First-principles data

When perovskite-type SrTiO3 with 1 Sr atom and 1 O atom removed from a cell of 8 formula units (lowest-energy configuration found, zero stress, space group Cm, pseudocubic axes with a ≤ b ≤ c) is calculated with r2SCAN+rVV10 (remark: not checked against measurements; functionals disagree on whether it's polar; omits the quantum motion that keeps real SrTiO3 non-polar; includes local shifts around the defects), the mean polar displacement Δ_Ti along a is 0.063 Å, the average Ti polar off-centering along b is 0.063 Å and the c component of the average Ti polar displacement is 0.026 Å.
When rutile-phase TiO2 doped substitutionally with 1 Al in place of Ti and interstitially with 1 H per 8 formula units (most stable ordering in the search, (001) layer under -2% equibiaxial strain, P1 phase, a ≤ b along the ideal rutile axes) is calculated with DFT-PBEsol (remark: not checked against measurements; undoped rutile TiO2 comes out much too soft; includes local shifts around the defects), the mean polar displacement Δ_Ti along a is 0.029 Å, the average Ti polar off-centering along b is 0.011 Å, the c component of the average Ti polar displacement is 0.048 Å and the point-charge polarization with formal ionic charges is 9.4 μC/cm².
When SrTiO3 with the perovskite structure ((111) film, -0.5% epitaxial strain, P1 phase, pseudocubic setting a ≤ b ≤ c) is calculated with DFT-PBEsol (remark: not checked against measurements; functionals disagree on whether it's polar; its symmetry isn't settled; omits the quantum motion that keeps real SrTiO3 non-polar), the mean polar displacement Δ_Ti along a is 0.039 Å, the average Ti polar off-centering along b is 0.042 Å and the c component of the average Ti polar displacement is 0.020 Å.
When rutile TiO2 with 1 Mg for Ti and 1 W for Ti in 8 formula units (lowest arrangement found, stress-free, space group P1, the ideal rutile cell's axes a ≤ b) is calculated with r2SCAN+rVV10 (remark: not checked against measurements; undoped rutile TiO2 comes out much too soft; includes local shifts around the defects), the mean polar displacement Δ_Ti along a is 0.014 Å, the average Ti polar off-centering along b is 0.007 Å and the c component of the average Ti polar displacement is 0.062 Å.
When rutile-structured TiO2 with Ti-site Sn substitution (1 in 8 f.u.) (Cm phase, epitaxially strained in the (110) plane to match SnO2, ideal rutile parent axes ordered a ≤ b) is calculated with r2SCAN+rVV10 (remark: not checked against measurements; undoped rutile TiO2 comes out much too soft; includes local shifts around the defects), the mean polar displacement Δ_Ti along a is 0.049 Å, the average Ti polar off-centering along b is 0.049 Å and the c component of the average Ti polar displacement is 0.132 Å.
When rutile-phase TiO2 containing 2 La and 1 W in place of Ti atoms per 8 formula units (stress-free P1 cell, most stable atomic arrangement found, axes from the ideal rutile unit cell (a ≤ b)) is calculated with DFT (LDA) (remark: not checked against measurements; the rutile cell is partly reconstructed; undoped rutile TiO2 comes out much too soft; includes local shifts around the defects), the mean polar displacement Δ_Ti along a is 0.048 Å, the average Ti polar off-centering along b is 0.068 Å, the c component of the average Ti polar displacement is 0.225 Å and the point-charge polarization with formal ionic charges is 30.3 μC/cm².
We ran DFT (LDA) on a (111)-oriented SrTiO3/SrSnO3 perovskite superlattice (2 and 2 cation planes in turn, stress-free, space group Pc, pseudocubic axes a ≤ b ≤ c) (remark: not checked against measurements; omits the quantum motion that keeps real SrTiO3 non-polar) and found that its mean polar displacement Δ_Ti along a is 0.010 Å, its average Ti polar off-centering along b is 0.003 Å, its c component of the average Ti polar displacement is 0.003 Å and its point-charge polarization with formal ionic charges is 0.1 μC/cm².
When Be-doped anatase TiO2 with 1 Be on the Ti sublattice and 2 H at interstitial sites per 16 f.u. (minimum-energy configuration among those examined, symmetry P1, at zero applied stress, ideal anatase axes ordered a ≤ b) is calculated with r2SCAN+rVV10 (remark: not checked against measurements; includes local shifts around the defects), the mean polar displacement Δ_Ti along a is 0.002 Å, the average Ti polar off-centering along b is 0.013 Å, the c component of the average Ti polar displacement is 0.007 Å and the point-charge polarization with formal ionic charges is 7.1 μC/cm².
When perovskite CaTiO3 with 4 Hf for Ti in 8 formula units (one quasi-random cell, stress-free, space group P1, pseudocubic axes a ≤ b ≤ c) is calculated with r2SCAN+rVV10 (remark: not checked against measurements; includes local shifts around the defects), the mean polar displacement Δ_Ti along a is 0.058 Å, the average Ti polar off-centering along b is 0.041 Å and the c component of the average Ti polar displacement is 0.059 Å.
When a rutile TiO2 supercell (8 formula units) containing 1 oxygen vacancy and 2 Y substituting for Ti (+2% biaxially strained (110) film, most stable arrangement identified, orthorhombic Imm2, axes as in ideal rutile, taking a ≤ b) is calculated with r2SCAN+rVV10 (remark: not checked against measurements; for one orientation of the dopants; undoped rutile TiO2 comes out much too soft; includes local shifts around the defects), the mean polar displacement Δ_Ti along a is 0.075 Å, the average Ti polar off-centering along b is 0.075 Å, the c component of the average Ti polar displacement is 0.000 Å and the point-charge polarization with formal ionic charges is 10.0 μC/cm².
We ran DFT (LDA) on Y-doped anatase TiO2 with 1 Y on the Ti sublattice and 1 H at interstitial sites per 16 f.u. (most favorable arrangement found, cell and ions relaxed, space group Pm, axes referred to ideal anatase, a ≤ b) (remark: not checked against measurements; its symmetry isn't settled; includes local shifts around the defects) and found that its mean polar displacement Δ_Ti along a is 0.000 Å, its average Ti polar off-centering along b is 0.002 Å and its c component of the average Ti polar displacement is 0.003 Å.
When rutile-structured TiO2 with Ti-site Sn substitution (1 in 8 f.u.) (Cm phase, epitaxially strained in the (110) plane to match MoO2, ideal rutile parent axes ordered a ≤ b) is calculated with DFT (LDA) (remark: not checked against measurements; undoped rutile TiO2 comes out much too soft; includes local shifts around the defects), the mean polar displacement Δ_Ti along a is 0.028 Å, the average Ti polar off-centering along b is 0.028 Å and the c component of the average Ti polar displacement is 0.001 Å.
When Hf-substituted perovskite BaTiO3 (6 Hf on Ti sites per 8 formula units) (one quasi-random cell, stress-free, space group Pmc21, pseudocubic axes a ≤ b ≤ c) is calculated with DFT (LDA) (remark: not checked against measurements; its symmetry isn't settled; includes local shifts around the defects), the mean polar displacement Δ_Ti along a is 0.000 Å, the average Ti polar off-centering along b is 0.000 Å and the c component of the average Ti polar displacement is 0.154 Å.
When perovskite SrTiO3 with 1 Sc for Ti and 1 Nb for Ti in 4 formula units (lowest arrangement found, stress-free, space group P1, pseudocubic axes a ≤ b ≤ c) is calculated with DFT (LDA) (remark: not checked against measurements; functionals disagree on how polar it is; omits the quantum motion that keeps real SrTiO3 non-polar; includes local shifts around the defects), the mean polar displacement Δ_Ti along a is 0.028 Å, the average Ti polar off-centering along b is 0.024 Å and the c component of the average Ti polar displacement is 0.002 Å.
When perovskite CaTiO3 with 1 Mg for Ti and 2 La for Ca in 8 formula units (lowest arrangement found, stress-free, space group P1, pseudocubic axes a ≤ b ≤ c) is calculated with DFT-PBEsol (remark: not checked against measurements; the perovskite cell's tilts and polarity may come from its cation order; functionals disagree on how polar it is; includes local shifts around the defects), the mean polar displacement Δ_Ti along a is 0.006 Å, the average Ti polar off-centering along b is 0.008 Å and the c component of the average Ti polar displacement is 0.058 Å.
We ran r2SCAN+rVV10 on Ba-substituted perovskite SrTiO3 (3 Ba on Sr sites per 4 formula units) (lowest arrangement found, (001) film at +1% biaxial strain, space group Pmm2, pseudocubic axes a ≤ b) (remark: not checked against measurements; for one orientation of the dopants; omits the quantum motion that keeps real SrTiO3 non-polar; includes local shifts around the defects) and found that its mean polar displacement Δ_Ti along a is 0.126 Å, its average Ti polar off-centering along b is 0.126 Å and its c component of the average Ti polar displacement is 0.000 Å.
When rutile TiO2 with 1 Si for Ti in 8 formula units ((110) film at +2% biaxial strain, space group C2, the ideal rutile cell's axes a ≤ b) is calculated with r2SCAN+rVV10 (remark: not checked against measurements; functionals disagree on how polar it is; for one orientation of the dopants; undoped rutile TiO2 comes out much too soft; includes local shifts around the defects), the mean polar displacement Δ_Ti along a is 0.018 Å, the average Ti polar off-centering along b is 0.018 Å and the c component of the average Ti polar displacement is 0.000 Å.
We ran DFT (LDA) on (Al + F)-doped rutile TiO2 (8-f.u. cell, 1 Ti replaced with Al, 1 O replaced with F) ((110) film with in-plane lattice fixed to IrO2, most favorable arrangement found, space group Cm, No. 8, a ≤ b in the ideal rutile frame) (remark: not checked against measurements; undoped rutile TiO2 comes out much too soft; includes local shifts around the defects) and found that its mean polar displacement Δ_Ti along a is 0.005 Å, its average Ti polar off-centering along b is 0.005 Å and its c component of the average Ti polar displacement is 0.201 Å.
We ran DFT (LDA) on Zr-substituted perovskite SrTiO3 (4 Zr on Ti sites per 8 formula units) (one SQS realization, cell and ions fully relaxed at 0 GPa, Cc, axes a_pc ≤ b_pc ≤ c_pc) (remark: not checked against measurements; omits the quantum motion that keeps real SrTiO3 non-polar; includes local shifts around the defects) and found that its mean polar displacement Δ_Ti along a is 0.048 Å, its average Ti polar off-centering along b is 0.079 Å and its c component of the average Ti polar displacement is 0.079 Å.
We ran DFT-PBEsol on rutile TiO2 with 1 Ge for Ti in 8 formula units ((110) film clamped to the lattice of MoO2, space group Cm, the ideal rutile cell's axes a ≤ b) (remark: not checked against measurements; for one orientation of the dopants; undoped rutile TiO2 comes out much too soft; includes local shifts around the defects) and found that its mean polar displacement Δ_Ti along a is 0.025 Å, its average Ti polar off-centering along b is 0.025 Å and its c component of the average Ti polar displacement is 0.004 Å.
When a rutile-based superlattice of TiO2 and SnO2 layered parallel to the (100) plane (space group P2, 1 then 3 cation planes repeated, stress-free, crystal axes of the rutile prototype) is calculated with DFT (LDA) (remark: not checked against measurements; undoped rutile TiO2 comes out much too soft), the mean polar displacement Δ_Ti along a is 0.000 Å, the average Ti polar off-centering along b is 0.000 Å, the c component of the average Ti polar displacement is 0.172 Å and the point-charge polarization with formal ionic charges is 8.1 μC/cm².
When yttrium- and phosphorus-doped TiO2 anatase (1 Y and 1 P in place of titanium in 8 formula units) (stress-free Cm phase, most stable arrangement tested, ideal anatase frame with a ≤ b) is calculated with r2SCAN+rVV10 (remark: not checked against measurements; the anatase cell is partly reconstructed; includes local shifts around the defects), the mean polar displacement Δ_Ti along a is 0.000 Å, the average Ti polar off-centering along b is 0.243 Å, the c component of the average Ti polar displacement is 0.104 Å and the point-charge polarization with formal ionic charges is 6.3 μC/cm².
When perovskite-type SrTiO3 co-doped on the Ti sublattice with 1 In and 1 Ta per 8 formula units (lowest-energy configuration found, zero stress, space group Cm, pseudocubic axes with a ≤ b ≤ c) is calculated with DFT (LDA) (remark: not checked against measurements; functionals give different space groups; omits the quantum motion that keeps real SrTiO3 non-polar; includes local shifts around the defects), the mean polar displacement Δ_Ti along a is 0.078 Å, the average Ti polar off-centering along b is 0.004 Å and the c component of the average Ti polar displacement is 0.004 Å.
When Ba-substituted perovskite SrTiO3 (1 Ba on Sr sites per 4 formula units) ((111) film at -2% biaxial strain, space group Pm, pseudocubic axes a ≤ b ≤ c) is calculated with DFT-PBEsol (remark: not checked against measurements; functionals disagree on how polar it is; for one orientation of the dopants; omits the quantum motion that keeps real SrTiO3 non-polar; includes local shifts around the defects), the mean polar displacement Δ_Ti along a is 0.037 Å, the average Ti polar off-centering along b is 0.043 Å and the c component of the average Ti polar displacement is 0.043 Å.